DFT results

formula, symmetry, theory, calculated E_gap [eV], lab value
hexagonal Gd2O3, P-3m1, GGA-PBE, 3.01, "Gd2O3 (cubic, Ia-3): band gap = 5.4 eV"